First-principles data

## Si–N bond cleavage in the silicon nitride cluster model Si(NHSiH3)(NH2)2-NHSiH3 by two HF molecules in aqueous solution, 3 further explicit waters, etchant at 1 mol/L, its parts already together, associative path
LC-ωPBE-D3(BJ)/SMD//B3LYP-D4 results
remark: this method missed its lab check
free energy of the pre-reaction complex with respect to the isolated reactants at 25 °C: -15.4 kJ mol⁻¹
Gibbs free energy of the first transition state (Si-F bond formation and H transfer) relative to the separated reactants at 25 °C: 5.3 kJ mol⁻¹
G_rel of the 1st intermediate (adduct, T = 25 °C, referenced to separated reactants): -53.4 kJ mol⁻¹
ΔG‡ of TS2 (2 H transfers) measured from the separated reactants at 25 °C: -46.2 kJ mol⁻¹
ΔG of the second intermediate vs. separated reactants (adduct, 25 °C): -76.1 kJ mol⁻¹
free energy of the Si–F bond-forming transition state TS3 relative to the isolated reactants at 25 °C: -44.4 kJ mol⁻¹

## amorphous InGaO_x (In/Ga = 1/2), O atom (bonded to 1 In and 2 Ga; 3.63 Å from the defect) at an O vacancy (charge 0; the missing O was bonded to 3 In and 1 Ga; nearest metals In at 1.7 Å, Ga at 2.1 Å, In at 2.3 Å, In at 2.4 Å and Ga at 3.0 Å)
DFT-r2SCAN results
remark: such values missed their lab check; a learned potential made the glass
nuclear quadrupole coupling constant C_Q of ¹⁷O: 4.26 MHz
quadrupolar asymmetry parameter η_Q: 0.29

## 2×1-reconstructed Si(100) slab with both atoms of every dimer singly F-terminated, N atom (bonded to 2 C and Ta; one of 4 alike) of intact adsorbed Ta(NMe2)5, coverage 0.85 per nm²
PBEsol ΔSCF on r²SCAN+rVV10 geometries results
remark: its lab check passed, but had no case like this; at best metastable, as a reacted form is lower
binding energy E_b of the nitrogen 1s level with respect to the vacuum level of the surface without adsorbates (calibrated to one measured line): 403.94 eV

## H2O adsorbed on Rh(100)
rev-vdW-DF2 results
minimum bond length from adsorbed-species oxygen to surface rhodium: 2.28 angstrom
O–H bond length in the adsorbate: 0.98 angstrom

## gaseous SnH(OMe)3, name: hydridotrimethoxotin
binary-encounter-Bethe (BEB) theory on G0W0 levels//ωB97X-D3(BJ) results
remark: not checked against measurements
Maxwellian electron-impact ionization rate coefficient at T_e = 2 eV: 3.2e-16 m³/s
Maxwellian electron-impact ionization rate coefficient at T_e = 3 eV: 3e-15 m³/s
Maxwellian electron-impact ionization rate coefficient at T_e = 5 eV: 2.1e-14 m³/s
Maxwellian electron-impact ionization rate coefficient at T_e = 10 eV: 1.2e-13 m³/s

## H at the Ru/TiN coincidence phase boundary, (0001) plane of Ru against the N-terminated (111) plane of TiN, most stable site, one solute atom per 1.01 nm², matched at 16:13 surface cells, rotated by 13.9°, TiN strained by 0.3% and 0.3%
DFT-r2SCAN results
remark: an idealized interface, with no sites tried inside the TiN
atoms-in-molecules (AIM) charge of the H solute atom: -0.24 e

## migration of atomic oxygen into the Ir(211) stepped surface, the most weakly bound atom of an adsorbed layer of 15.1 O atoms/nm² (11 per cell), with the others left on the surface, from its most stable site on the surface to that up to 2.15 Å deep
BEEF-vdW + harmonic transition-state theory on rescaled rev-vdW-DF2 geometries and vibrations results
remark: not checked against measurements
rate constant at 200 °C expressed as log₁₀(k/s⁻¹): -10.5
rate constant at 300 °C expressed as log₁₀(k/s⁻¹): -6.4
rate constant at 400 °C expressed as log₁₀(k/s⁻¹): -3.6

## reaction Mo(CH2CHCH2)Cp(CO)2* → Mo(CH2CHCH2)Cp(CO)* + CO* on Mo(110) precovered with 4.6 O per nm², 1.75 nm² cell
harmonic transition-state theory on optB88-vdW//rev-vdW-DF2 results
remark: the same calculation in rev-vdW-DF2 missed its lab check on clean surfaces' barriers; may be too fast, as any rise to the separated fragments isn't counted
base-10 logarithm of the forward reaction rate constant in s⁻¹ at 200 °C: 8.9
base-10 logarithm of the forward reaction rate constant in s⁻¹ at 300 °C: 9.6
base-10 logarithm of the forward reaction rate constant in s⁻¹ at 400 °C: 10.1

## amorphous SiO2 with 4.1 OH per nm², band of the antisymmetric C-H stretch of CH2 bonded to C and N (the higher in wavenumber of 2 such; one mode per cell) at the reacting site before the step O-H* + (O)2Hf(NEtMe)2* → (O)3Hf(NEtMe)* + HNEtMe (earlier: Hf(NEtMe)4 binds at O-H and loses NEtMe as HNEtMe, then the grafted group loses NEtMe as HNEtMe to another O-H), 1.5 nm² cell
r²SCAN+rVV10 results
remark: one small patch, and a learned potential made the glass
average length of the stretching bonds: 1.097 angstrom
Cartesian IFC between the bonded atoms in the bond direction: 28.6 eV/Å²

## reaction Hf(CH3)(NH3)Cp2* → Hf(CH3)(NH2)Cp2* + H* on Hf/N-terminated HfN(100)
RPBE//rev-vdW-DF2 results
remark: this method puts whole depositions too far uphill
reaction energy with each species adsorbed separately: -1.37 eV

## β-Ga2O3 [C2/m, monoclinic], vacancy–Be defect pair (V(O)–Be(Ga)), on the Ga site with 4 O neighbours at a mean 1.84 Å and the O site with 3 Ga neighbours at a mean 1.91 Å, net spin 1 μB at charge 0 and 0 μB at charge -1, in a metastable form at charge -1
DD-r²SCAN results
remark: one charge is never the lowest (negative U)
(0/−1) thermodynamic transition level above the valence band edge: 4.60 eV
(0/−1) thermodynamic transition level below the conduction band edge: 0.94 eV

## gaseous Nb(tBu)F4, name: (tert-butyl)tetrafluoroniobium
G0W0@ωB97X-D3(BJ)//ωB97X-D3(BJ) results
remark: not checked against measurements
binding energy of occupied level 19 counted down from the HOMO, degenerate levels counted once: 23.0 eV
binding energy of occupied level 20 counted down from the HOMO, degenerate levels counted once: 25.9 eV
binding energy of occupied level 21 counted down from the HOMO, degenerate levels counted once: 35.3 eV
binding energy of occupied level 22 counted down from the HOMO, degenerate levels counted once: 36.2 eV

## Zn2SnO4 (P4122):Sb_Zn 6.25%, 1.5×10²¹ cm⁻³, periodic array of neutral dopants, site beside 4 O, at the undoped r2SCAN lattice, site symmetry 2, no spin-orbit coupling
TASK on r²SCAN geometries results
remark: not checked against measurements
Ω_cell × rms electron–dopant matrix element M_kk′ for k and k′ 0.81 Å⁻¹ apart at 1.69 eV from the band edge: 150 eV Å³

## free-standing (201) slab of antipolar orthorhombic (Pbca) Hf0.5Zr0.5O2 with 12 cation layers, indexed on a 10.0 × 5.2 × 5.1 Å cell, Hf and Zr in alternate planes, bare
r²SCAN+rVV10 results
remark: not checked against measurements
surface stress f along the 5.24 Å cell axis (f > 0 for tension): -1.02 N/m
surface stress σ_s perpendicular to the 5.24 Å cell vector (negative if compressive): 7.30 N/m
magnitude of the surface shear stress along the 5.24 Å cell edge: 0.00 N/m

## hydroxylated (-111) surface of monoclinic HfO2 with 2.3 terminal and 2.3 bridging OH groups per nm², Cl atom (bonded to Hf of the surface; accepting an H bond from O) of reacted SiMe2Cl2 (split into C2H6ClSi (on Hf and O) and Cl (on Hf)), coverage 0.76 per nm²
r²SCAN+rVV10 results
remark: other products may be lower
d(Cl–Hf_surf): 2.48 angstrom
accepted H-bond length (H···acceptor, O donor): 2.27 angstrom
perpendicular height above the outermost heavy atom of the adsorbate-free substrate: 0.9 angstrom

## Cu [Fm-3m, cubic], ordered alloy formed by replacing 1 out of every 16 Cu atoms with Mo, neutral Cu15Mo cell of symmetry Im-3m
DFT-PBEsol results
average lattice parameter a referred to the host unit cell: 3.599 angstrom